Calculated properties

At the DFT (r2SCAN) level, a PKA on the P sublattice of gallium(III) phosphide [F4̄3m] (bonded to 4 Ga, 144-atom cell at 0 K, kicked about 3° off [111], 68° from pointing at a bonded neighbour, on a line that passes 2.0 Å from the Ga atom 4.0 Å ahead, one trajectory after a recoil of 11.9 eV) (remark: not checked against measurements) shows a maximum potential energy along the trajectory relative to the perfect crystal of 10.44 eV.